Computed values

PBEsol predicts that orthorhombic Fe<sub>7</sub>Ni intermetallic in Pmmm, No. 47 ((100) plane strained biaxially by -2%) has a density of states N(E) averaged over approximately E<sub>F</sub> ± 0.2 eV of 1.229 states/eV per atom, a spin polarization near E<sub>F</sub> of -6.82 %, a highest spin moment of any atom of 2.500 Bohr magnetons and an average in-plane stress (tensile positive) of -3.259 GPa.

MACE-MPA-0 (machine-learned potential) predicts that Sr3V2O8 in R-3m (+1% biaxial strain in the (10-10) plane) has an energy relative to the unstrained structure of 1.283 meV atom⁻¹ and an average in-plane stress (tensile positive) of 1.367 GPa.

WC predicts that orthorhombic La<sub>2</sub>NiCu intermetallic in Amm2, No. 38 (strained +6.75% in shear between [100] and [001]) has a calculated energy band gap of 0.0 eV.

GW (G0W0 from PBEsol) gives cubic NbMo intermetallic in Pm-3m, No. 221 a density of states N(E) averaged over approximately E<sub>F</sub> ± 0.2 eV of 0.578 states/eV per atom and an average v<sub>F</sub> of 8.308 10⁵ m/s.

PBEsol predicts that Ba4Pd in Pm-3m (on the lattice of Ba4Ni) has a density of states N(E) averaged over approximately E<sub>F</sub> ± 0.2 eV of 0.858 states/eV per atom, a VRH shear modulus G of 10.46 GPa, an isotropic Young's modulus in the Voigt–Reuss–Hill (VRH) scheme of 26.42 GPa, an elastic constant C<sub>11</sub> of 35.14 GPa, an elastic constant C<sub>12</sub> of 10.30 GPa and an elastic constant C<sub>44</sub> of 9.32 GPa.

r2SCAN+D3(BJ) predicts that monoclinic C<sub>10</sub>H<sub>10</sub>O<sub>2</sub>S<sub>2</sub> in C2/c, No. 15 ((010) plane strained biaxially by +0.75%) has an average electron effective mass of 2.40 mₑ.

HSE06+D3 predicts that orthorhombic C<sub>2</sub>H<sub>6</sub>Cl<sub>5</sub>SeTa in Cmc2<sub>1</sub>, No. 36 ((001) plane strained biaxially by -2%) has a lattice constant a of 8.005 Å, a b of 11.86 Å, a c lattice constant of 11.17 Å, a volumetric mass density of 2.926 g/cm^3, an average nearest-neighbour interatomic distance of 1.632 Å and a shortest bond length from Cl to its first coordination sphere of 2.287 Å.

PBEsol gives vanadium dioxide(R) (+2.4% strain applied along the [110] axis) a density of states N(E) averaged over approximately E<sub>F</sub> ± 0.2 eV of 0.530 states/eV per atom, a spin polarization near E<sub>F</sub> of 77.08 %, a highest spin moment of any atom of 1.025 Bohr magnetons, an energy relative to the unstrained structure of 7.532 meV atom⁻¹ and a stress along the uniaxial loading direction (positive for tension) of 10.47 GPa.